DFT results

Crystal	Symmetry	System	Theory	Specific surface energy [J/m2]
Al3AsSb2 (010)	Imm2, No. 44	d_slab = 19.0 Å	DFT (LDA)	0.71